transition-state theory on rev-vdW-DF2//r2SCAN+rVV10 run on clean TiN(100) surface, reaction [C2H3O2]* + MoCp2H2 → H* + [C2H3O2]MoH(C5H5)2* (MoCp2H2 = bis(cyclopentadienyl)dihydridomolybdenum) at a full inhibitor layer of acetic acid (bound by AcOH → C2H3O2* + ½ H2; 5.6 per nm²), 1.78 nm² surface unit cell, gas-phase pressure of 10 Pa (remark: not checked against measurements; a higher saddle may lie on the way; an unconfirmed saddle; the product can fall back, so it assumes a further step that takes 1 s; with estimated vibrations) finished: log10 of the net rate per site in s⁻¹, ignoring competing reactions (150 °C) = -35.9, log10 of the net rate per site in s⁻¹, ignoring competing reactions (250 °C) = -31.2, log10 of the net rate per site in s⁻¹, ignoring competing reactions (350 °C) = -28.4
transition-state theory on rev-vdW-DF2//r2SCAN+rVV10 run on clean (110) facet of Mo, reaction Ti(NMe2)4 → C8H23N4Ti* + H* (by C-H scission; Ti(NMe2)4 = tetrakis(dimethylamido)titanium), 1.12 nm² surface unit cell, gas-phase pressure of 10 Pa (remark: this method missed its lab check on sticking probabilities) finished: log10 of the net rate per site in s⁻¹, ignoring competing reactions (150 °C) = 4.2, log10 of the net rate per site in s⁻¹, ignoring competing reactions (250 °C) = 4.2, log10 of the net rate per site in s⁻¹, ignoring competing reactions (350 °C) = 4.1, log10 of the net rate per site in s⁻¹, ignoring competing reactions (450 °C) = 4.1
transition-state theory on HSE06-D3(BJ)//r2SCAN+rVV10 run on methylated a-SiO₂ slab modeling SiOCH, bearing 2.8 Si-CH₃ groups and 1.4 OH groups per nm², reaction O-H* + SiMe3(NEt2) → O-SiMe3* + HNEt2 (SiMe3(NEt2) = (diethylamino)trimethylsilane), 1.45 nm² surface unit cell, gas-phase pressure of 10 Pa (remark: r2SCAN+rVV10 missed its lab check on sticking probabilities; one patch of a glass that a learned potential made; the slab may have a lower form) finished: log10 of the net rate per site in s⁻¹, ignoring competing reactions (150 °C) = 0.0, log10 of the net rate per site in s⁻¹, ignoring competing reactions (250 °C) = -0.6, log10 of the net rate per site in s⁻¹, ignoring competing reactions (350 °C) = -1.0, log10 of the net rate per site in s⁻¹, ignoring competing reactions (450 °C) = -1.3
transition-state theory on r2SCAN+rVV10 run on amorphous Al₂O₃ surface with an OH density of 7.2 nm⁻², reaction O-H* + MoCl5 → O-MoCl4* + HCl at a full inhibitor layer of 1,3-diisopropylimidazol-2-ylidene (bound by IiPr → IiPr*; 0.9 per nm²), 1.11 nm² surface unit cell, gas-phase pressure of 10 Pa (remark: not checked against measurements; one patch of a glass that a learned potential made; the slab has a lower form; with estimated vibrations) finished: log10 of the net rate per site in s⁻¹, ignoring competing reactions (250 °C) = 4.1, log10 of the net rate per site in s⁻¹, ignoring competing reactions (400 °C) = 4.1, log10 of the net rate per site in s⁻¹, ignoring competing reactions (550 °C) = 4.0
transition-state theory on optB88-vdW//r2SCAN+rVV10 run on clean (110) facet of W, reaction HfCp(NMe2)3 → Hf(C5H5)(NMe2)2* + NMe2* (HfCp(NMe2)3 = (cyclopentadienyl)tris(dimethylamido)hafnium) at a full inhibitor layer of ethanethiol (bound by EtSH → C2H5S* + ½ H2; 6.1 per nm²), less one molecule per cell,, 1.48 nm² surface unit cell, gas-phase pressure of 10 Pa (remark: not checked against measurements; from a constrained structure, not a true saddle; the final products' energy is unknown; the inhibitors move aside, over an unknown barrier; with estimated vibrations) finished: log10 of the net rate per site in s⁻¹, ignoring competing reactions (150 °C) = -40.3, log10 of the net rate per site in s⁻¹, ignoring competing reactions (250 °C) = -34.0, log10 of the net rate per site in s⁻¹, ignoring competing reactions (350 °C) = -29.6
transition-state theory on rev-vdW-DF2//r2SCAN+rVV10 run on bare Ru(0001), reaction [C4H10O3P]H* + Hf(NMe2)4 → [C4H10O3P]Hf(NMe2)3* + HNMe2 (Hf(NMe2)4 = tetrakis(dimethylamido)hafnium) at a full inhibitor layer of butylphosphonic acid (bound by BuPO3H2 → PC4H10O3* + ½ H2; 5.7 per nm²), less one molecule per cell,, 1.57 nm² cell, gas at 10 Pa (remark: not checked against measurements; a chelated product may be lower; a lower path may exist; a product has no bond to the surface, and might desorb; an inhibitor lifts off the surface, over an unknown barrier; from a constrained structure, not a true saddle; the reference layer relaxed to a lower form; the separated products may be too high; with estimated vibrations) finished: log10 of the net rate per site in s⁻¹, ignoring competing reactions (150 °C) = -11.8, log10 of the net rate per site in s⁻¹, ignoring competing reactions (250 °C) = -10.9, log10 of the net rate per site in s⁻¹, ignoring competing reactions (350 °C) = -10.2
transition-state theory on r2SCAN+rVV10 run on aminated (001) facet of monoclinic HfO₂ with bridge sites occupied by NH₂ at 3.8 groups/nm² and OH at 3.8 groups/nm², reaction NH2* + aniline → NHPh* + NH3, 1.06 nm² surface unit cell, gas-phase pressure of 10 Pa (remark: this method missed its lab check on sticking probabilities; the slab has a lower form) finished: log10 of the net rate per site in s⁻¹, ignoring competing reactions (150 °C) = 1.0, log10 of the net rate per site in s⁻¹, ignoring competing reactions (250 °C) = 0.7, log10 of the net rate per site in s⁻¹, ignoring competing reactions (350 °C) = 0.5, log10 of the net rate per site in s⁻¹, ignoring competing reactions (450 °C) = 0.4
transition-state theory on r2SCAN+rVV10 run on bare Cu(111), reaction [C4H9S]* + Hf(NMe2)4 → NMe2* + [C4H9S]Hf(NMe2)3 (Hf(NMe2)4 = tetrakis(dimethylamido)hafnium) at a full inhibitor layer of butanethiol (bound by BuSH → C4H9S* + ½ H2; 6.1 per nm²), less one molecule per cell,, 1.48 nm² cell, gas at 10 Pa (remark: not checked against measurements; a surface atom is drawn up, over an unknown barrier; an inhibitor lifts off the surface, over an unknown barrier; from a constrained structure, not a true saddle; the final products' energy is unknown; with estimated vibrations) finished: log10 of the net rate per site in s⁻¹, ignoring competing reactions (150 °C) = -40.4, log10 of the net rate per site in s⁻¹, ignoring competing reactions (250 °C) = -33.7, log10 of the net rate per site in s⁻¹, ignoring competing reactions (350 °C) = -29.1